crystal	system	theory	largest span of ⁸⁹Y's shielding [ppm]
half-Heusler YPtSb	element: Y	GIPAW in r²SCAN-L, on the structure from r²SCAN	0